{"formula": "rhombohedral LuCaSeS", "sg": "R3m, rhombohedral", "xc": "GGA-PBEsol", "V/N [Å^3/atom]": 21.5}